NbO4V (space group P21/c) | GGA-PBEsol | shortest interatomic distance involving V: 1.971 Å